Relaxed structures from a DFT study of the aqueous oxidation of the Si-Si bond of SiF2-Si on an edge of a ten-atom cage cut from silicon and capped with H, as on a (100) face (a cluster model of silicon) by H2SO5; 3 further explicit waters, its parts already together, multistep oxidation

They can include metastable forms and fragments. Learned potentials proposed many of the starting structures.

The reactants' complex (2 F, 22 H, 8 O, 1 S and 10 Si atoms, singlet), relaxed in B3LYP-D4 in a continuum of water:
43
pbc="F F F"
F 1.687 -0.591 -3.268
Si 0.733 0.618 -2.715
F 0.626 1.518 -4.084
Si -1.486 0.03 -2.227
Si -1.827 -0.625 -0.003
Si -0.796 0.896 1.456
Si -1.939 2.931 1.177
Si -1.685 3.682 -1.036
Si -2.596 2.087 -2.508
Si 0.602 4.043 -1.452
Si 1.779 2.026 -1.156
Si 1.471 1.355 1.066
O 3.677 -1.878 -1.762
O 2.695 -2.913 -1.595
S 1.705 -2.565 -0.303
O 0.791 -3.686 -0.431
O 1.139 -1.261 -0.569
O 2.559 -2.608 0.874
O -0.908 -4.528 1.6
O 1.651 -2.013 3.405
O -0.711 -2.836 3.45
H -1.974 -0.98 -3.208
H -3.295 -0.497 0.238
H -1.466 -2.037 0.249
H -0.975 0.421 2.86
H -1.401 3.96 2.11
H -3.387 2.752 1.477
H -2.416 4.971 -1.212
H -4.044 1.923 -2.199
H -2.474 2.56 -3.914
H 1.109 5.067 -0.497
H 0.801 4.559 -2.834
H 3.217 2.188 -1.513
H 1.803 2.546 1.903
H 2.386 0.264 1.475
H 3.226 -1.287 -2.402
H -0.329 -4.25 0.855
H 0.272 -2.449 3.426
H -1.806 -4.553 1.232
H 1.725 -1.059 3.566
H 2.015 -2.16 2.501
H -1.331 -2.1 3.306
H -0.823 -3.521 2.66

The products' complex (2 F, 22 H, 8 O, 1 S and 10 Si atoms, singlet), relaxed in B3LYP-D4 in a continuum of water:
43
pbc="F F F"
F 1.184 0.954 2.321
Si 1.519 0.684 0.767
F 2.945 1.441 0.61
Si 1.907 -1.553 0.237
Si 0.059 -2.884 -0.303
Si -1.114 -2.021 -2.139
Si 0.384 -2.099 -3.952
Si 2.253 -0.741 -3.517
Si 3.368 -1.521 -1.605
Si 1.559 1.489 -3.257
Si -0.156 1.732 -1.665
Si -1.884 0.19 -2.036
O 0.468 1.575 -0.099
O -1.133 -0.521 1.114
S -2.438 -0.596 1.751
O -2.208 -1.111 3.239
O -3.349 -1.571 1.19
O -3.044 0.75 1.875
O -1.494 2.755 1.574
O -0.486 0.436 4.531
O -0.732 3.107 3.924
H 2.63 -2.075 1.431
H 0.683 -4.144 -0.81
H -0.768 -3.254 0.867
H -2.268 -2.92 -2.436
H -0.287 -1.624 -5.194
H 0.843 -3.497 -4.182
H 3.196 -0.798 -4.672
H 3.836 -2.913 -1.851
H 4.553 -0.672 -1.309
H 2.708 2.363 -2.893
H 0.993 1.965 -4.55
H -0.691 3.117 -1.707
H -2.371 0.518 -3.41
H -3.016 0.393 -1.101
H -1.405 3.568 4.45
H -2.131 1.951 1.653
H -1.155 2.95 2.559
H -1.559 -0.522 3.737
H -0.356 0.155 5.451
H 0.373 0.305 4.092
H -0.689 2.186 4.283
H -0.726 2.452 1.035

An intermediate (2 F, 22 H, 8 O, 1 S and 10 Si atoms, singlet), relaxed in B3LYP-D4 in a continuum of water:
43
pbc="F F F"
F -0.64 -0.849 2.889
Si -0.34 0.235 1.621
F -1.324 1.368 2.472
Si 1.592 1.576 1.689
Si 2.868 1.237 -0.254
Si 1.55 1.573 -2.17
Si 0.794 3.796 -2.15
Si -0.515 4.162 -0.235
Si 0.845 3.801 1.65
Si -2.368 2.72 -0.35
Si -1.638 0.488 -0.351
Si -0.341 0.184 -2.277
O 0.399 -1.12 0.678
O 1.649 -1.619 1.325
S 1.95 -3.145 0.888
O 3.321 -3.3 1.302
O 1.734 -3.217 -0.561
O 1.005 -4 1.614
O -0.51 -3.887 -1.588
O -2.509 -3.343 -0.038
O -1.363 -3.3 2.297
H 2.435 1.355 2.902
H 3.497 -0.11 -0.29
H 3.974 2.237 -0.307
H 2.388 1.355 -3.387
H -0.009 4.07 -3.376
H 1.957 4.73 -2.158
H -0.994 5.577 -0.236
H 1.993 4.75 1.559
H 0.097 4.137 2.893
H -3.102 3.03 -1.612
H -3.304 2.98 0.778
H -2.828 -0.42 -0.374
H 0.064 -1.234 -2.466
H -1.115 0.579 -3.491
H -1.889 -3.287 1.428
H 0.374 -3.598 -1.149
H -1.3 -3.651 -0.98
H -0.609 -3.377 -2.415
H -2.918 -2.489 -0.27
H -3.216 -4.007 -0.125
H -0.432 -3.631 2.044
H -1.222 -2.357 2.583
